Formula, Symmetry, System, Theory, Remark, Result
densified glassy SiO2 with a single Co interstitial, -, "charge state 0, averaged over cells", PBEsol on r²SCAN geometries, not checked against measurements; the glass is a bond-switching model; an electronic state is unsure, barrier to migrate 10 Å from its lowest site 1.51 eV
amorphous Ga2O3, -, "O atom (bonded to 2 Ga; 2.77 Å from the defect) at an O vacancy holding one H (charge +1; as H on metal; the missing O was bonded to 3 Ga; nearest metals Ga at 1.9 Å, Ga at 2.0 Å, Ga at 2.4 Å, Ga at 2.8 Å and Ga at 3.6 Å)", r2SCAN meta-GGA, "not checked against measurements; a learned potential made the glass; without the cell's charged background, about 0.2 eV higher per unit of positive charge; with the core hole its sign may differ", initial-state O 1s binding-energy shift (relative to its element's mean in the defect-free film) -0.67 eV; initial-state O 1s binding-energy shift (relative to the same atom without the defect) 0.08 eV
cubic Y2O3, Ia-3, "O_i–Zr_Y, defect charge -1, Y site with CN = 6, host d(Y–O) = 2.25–2.33 Å", r2SCAN meta-GGA, "such values missed their lab check, which had only other elements", "initial-state Y 3d binding-energy shift from the perfect crystal (mean over 2 atoms 2.8 Å from the defect's centre, the lower in value of 2 sorts there) -0.29 eV; initial-state Y 3d binding-energy shift from the perfect crystal (one atom 2.8 Å from the defect's centre, the higher in value of 2 sorts there) -0.21 eV; initial-state Y 3d binding-energy shift from the perfect crystal (mean over 2 atoms 3.7 Å from the defect's centre) -0.24 eV; initial-state Y 3d binding-energy shift from the perfect crystal (one atom 5.4 Å from the defect's centre) -0.41 eV"
a single Co adatom on Ru(0001) with Bi in a quarter of its top layer, -, -, RPBE, "the same calculation in r2SCAN+rVV10 missed its lab check on metal adatoms; the adatom is metastable, as it's lower once it enters or rearranges the surface; the clean slab's structure differs between functionals; the added element's arrangement is assumed", adsorption energy from the free atom (negative if bound) -3.149 eV
2H-AlN, -, "Na_Al, M_tot = 3 μ_B at q = +1, M_tot = 2 μ_B at q = 0", HSE06 + one-dimensional multiphonon theory, "the spin is unsure; depends on where the coupling is taken; such values missed their lab check badly, and real capture can be far faster", direct multiphonon capture cross-section at 300 K (hole capture at charge 0) 1.1e-15 cm²; direct multiphonon capture cross-section at 150 K (hole capture at charge 0) 1.4e-15 cm²; direct multiphonon capture cross-section at 450 K (hole capture at charge 0) 1e-15 cm²; direct multiphonon capture coefficient at 300 K (hole capture at charge 0) 1e-08 cm³/s; activation energy of the capture cross-section near 300 K (hole capture at charge 0) -0.01 eV
amorphous Ga-Zn oxide (Ga:Zn = 1:2), -, "Zn atom (bonded to 3 O; to 4 O without the defect; 2.52 Å from the defect) at an O vacancy holding one H (charge +1; as H on metal; the missing O was bonded to 1 Ga and 3 Zn; nearest metals Ga at 1.9 Å, Zn at 2.0 Å, Zn at 2.5 Å, Zn at 2.6 Å and Zn at 3.5 Å)", r2SCAN meta-GGA, "not checked against measurements; a learned potential made the glass; without the cell's charged background, about 0.2 eV higher per unit of positive charge; with the core hole its sign may differ", initial-state Zn 1s binding-energy shift (relative to its element's mean in the defect-free film) 0.64 eV; initial-state Zn 1s binding-energy shift (relative to the same atom without the defect) 0.31 eV
the reactant complex of the gas-phase protolysis NiClF + HF → NiF2 + HCl, -, triplet, PW6B95-D3(BJ)//ωB97X-D3(BJ), not checked against measurements, enthalpy at 298 K relative to the separated reactants -52.5 kJ/mol
gas-phase dissociative ionization e⁻ + PtMe3(NH2) → PtMe2(NH2) + CH3⁺ + 2 e⁻, -, -, CCSD(T)//ωB97X-D3(BJ), not checked against measurements, thermochemical threshold energy at 0 K 11.89 eV
gaseous Cr(CO)4(SMe2), -, name: tetracarbonyl(dimethyl sulfide)chromium, G0W0@ωB97X-D3(BJ)//ωB97X-D3(BJ), not checked against measurements, "binding energy of occupied level 19 (counted from the highest, with levels of like energy grouped) 18.4 eV; binding energy of occupied level 20 (counted from the highest, with levels of like energy grouped) 18.7 eV; binding energy of occupied level 21 (counted from the highest, with levels of like energy grouped) 20.6 eV; binding energy of occupied level 22 (counted from the highest, with levels of like energy grouped) 23.7 eV; binding energy of occupied level 23 (counted from the highest, with levels of like energy grouped) 26.1 eV; binding energy of occupied level 24 (counted from the highest, with levels of like energy grouped) 33.5 eV"
otherwise chlorine-covered germanium (001)-(2×1) surface, -, "reaction Cl* + H* → HCl(g) (recombinative desorption) at the two atoms of one dimer (Ge-Cl and Sn-H), 2.56 nm² simulation cell", transition-state theory on r²SCAN+rVV10, this method missed its lab check on barriers; the products lie above the transition state, log10 of the rate constant of crossing the barrier in s⁻¹ (300 °C) 1.3; log10 of the rate constant of crossing the barrier in s⁻¹ (400 °C) 3.1; log10 of the rate constant of crossing the barrier in s⁻¹ (500 °C) 4.4
polar orthorhombic (Pca21) HfO2 with Lu on 6.25% of the cation sites and compensating vacancies on 1.56% of the O sites, -, "(001) film at +2% biaxial strain, one quasi-random Hf30Lu2O63 cell", r²SCAN+rVV10, -, mean Born effective charge of Lu 3.83 e; mean Born effective charge of Hf 5.16 e; mean Born effective charge of O -2.58 e
vitreous WO3, -, "reaction W-O + H2O → W-OH + H-O of one molecule with one W-O bond, attack on W bonded to 6 O, cleaving one typical 1.83 Å bond to O that bridges 2 W at 112°", PBE0-D3(BJ) on r²SCAN+rVV10 geometries, "barely checked against measurements; a learned potential made the glass; its cells are open ones, with large voids; probably about 0.2 eV too low, to judge by coupled cluster on molecules; the search is unsure in glasses with a metal; the attacked bond doesn't fully break", transition-state energy (relative to the free gas and the empty glass) 0.55 eV
reaction Ru(dmbd)(CO)3* → Ru(CO)3* + dmbd* on Al-terminated RuAl(100) precovered with 14.9 Al per nm², -, "1.61 nm² cell, dmbd: 2,3-dimethylbutadiene", RPBE//rev-vdW-DF2, "the surface itself rearranges; an adsorbed state may be short-lived; the barrier may be far too high, as the path may not begin at the reactant's lowest pose; the layer is metastable; only an estimate, as no saddle converged; further bonds break past the saddle; the reactant is unbound in this method, so this means little", activation barrier from the adsorbed reactant 0.34 eV
H interstitial near the interface of SiO2 on both c-plane faces of 4H-SiC (model no. 3), -, "0.1 Å into the amorphous SiO2 from interface 2, the C face, (000-1), of 4H-SiC against SiO2, bonded to 1 C at charge +1, bonded to 1 Si at charge -1", TASK, one site in one model; shallow levels aren't counted; its depth differs with its charge, stable charge with the Fermi level at the VBM of 4H-SiC 1 e; stable charge with the Fermi level at the CBM of 4H-SiC -1 e
otherwise H-covered 3C-SiC(001)-2×1, -, "reaction Br* + H* → HBr(g) (recombinative desorption) at the two atoms of one dimer (Si-Br and Si-H), 1.52 nm² cell", r²SCAN+rVV10, not checked against measurements, reaction energy (to the separated products) 3.98 eV
rutile TiO2 with 2 Sc_Ti and 1 V_O per 24-f.u. cell, -, "minimum-energy configuration among those examined, no residual stress, sp. gr. P1, rutile parent-cell axes (a ≤ b)", DFT-LDA, the same calculation in PBEsol on the r2SCAN+rVV10 structure missed its lab check, optical permittivity along a 6.80; optical permittivity along b 6.80; optical permittivity along c 8.01
luzonite Ga0.75Al0.25As, P-43m, "Ta_Al, alloy with an ordered atomic arrangement", DD-RSH-CAM, "spin-orbit coupling matters here, and is left out; less sure for a partly filled d or f shell", transition level above valence band (+1/0) 0.69 eV; transition level below conduction band (+1/0) 1.20 eV
amorphous GeSe2, -, "reaction Ge-Se + HF → Ge-F + H-Se of one molecule with one Ge-Se bond, at one 2.41 Å bond picked as typical, with the attacked Ge bonded to 4 Se, and the leaving Se to 2 Ge at an angle of 103° to the bond, in the product", r²SCAN+rVV10, a learned potential made the glass, Bader charge of the attacked Ge 1.31 e; Bader charge of the leaving Se -0.09 e; Bader charge of the molecule's F -0.76 e; Bader charge of the transferred H -0.05 e
clean (111) surface of iridium, -, "C atom (in C3NiO3; bonded to O and Ni) of the adsorbed product of the step Ni(CO)4 → Ni(CO)3* + CO*, θ = 0.98 nm⁻²", r²SCAN on r²SCAN+rVV10 geometries, the product may have lower forms, "Bader charge of C (ground state) 1.02 e; Bader charge of C (with the core hole, counting its charge) 0.40 e; adsorbate's gain of Bader electrons with the core hole (which overstates the charge transfer) 0.95"
reaction Rh(EtCp)(chd)* + O* → Rh(cyclo[CH2CHCHCHCHCH])(EtCp)* + OH* on Rh(111), -, "chd: 1,3-cyclohexadiene", harmonic transition-state theory on RPBE//rev-vdW-DF2, "an adsorbate's ring lies on the surface, and has nearly left its metal", "log10 of the backward rate constant in s⁻¹ (300 °C, per site at unit coverages) -4.3"
reaction MoO2(acac)2* → MoO2(acac)* + acac* on Mo(110) precovered with 24.0 B per nm², -, "1.75 nm² cell, acac: acetylacetonate", rev-vdW-DF2, this method missed its lab check on clean surfaces' barriers; the search may have missed a lower arrangement of the layer; the saddle is mainly another motion than the bond's breaking; it binds differently on the clean surface, "energy of the transition state less that on the clean surface, both relative to the gas 4.19 eV"
ordered Hf0.5Zr0.5O2, Pc, "Au_Hf, M_tot = 1 μ_B at q = 0, M_tot = 0 μ_B at q = -1", HSE06 hybrid DFT, such values missed their lab check, "relaxation energy (charge 0, from the geometry of charge -1) 1.10 eV; Huang Rhys factor (charge 0, from the geometry of charge -1) 30; effective phonon energy (charge 0, along the 0/-1 configuration coordinate) 30 meV; relaxation energy (charge -1, from the geometry of charge 0) 1.16 eV; Huang Rhys factor (charge -1, from the geometry of charge 0) 39; effective phonon energy (charge -1, along the 0/-1 configuration coordinate) 25 meV"
amorphous In-Zn oxide (In:Zn = 5:1), -, "In atom (bonded to 5 O and 1 H; to 6 O without the defect; 2.04 Å from the defect) at an O vacancy holding two H (charge 0; as two H on metals; the missing O was bonded to 2 In and 1 Zn; nearest metals Zn at 2.0 Å, In at 2.2 Å, In at 2.5 Å, Zn at 2.7 Å and In at 3.5 Å)", r2SCAN meta-GGA, not checked against measurements; a learned potential made the glass; includes a lasting rearrangement of the glass; with the core hole its sign may differ, initial-state In 1s binding-energy shift (relative to its element's mean in the defect-free film) 0.05 eV; initial-state In 1s binding-energy shift (relative to the same atom without the defect) 0.16 eV
gaseous Hf(NHMe)(NMe2)3, -, name: tris(dimethylamido)(methylamido)hafnium, r²SCAN-D4//ωB97X-D3(BJ), not checked against measurements, vertical ionization energy 6.80 eV; adiabatic ionization energy 6.59 eV